DFT-LDA gives Ir2Co3Cr3 [P-6m2] (-0.8% biaxial strain parallel to (0001)) a cell volume per atom of 11.1 Å³ per atom.

LDA (VWN) gives CuNi2Co5 [P3m1] a net spin moment of 1.14 Bohr magnetons per atom.